compound	symmetry	case	theory	remark	density of states within about 0.4 eV of the Fermi level [states/eV per atom]
Al4Hf2ZrC6	R-3m	neutral Zr-on-Hf antisite, 52-atom cell	PBEsol	doubtful	0.139
NiAuIn4	No. 123	neutral point defect Vac_Ni, calculated in a cell of 24 atoms	HSE06	-	0.344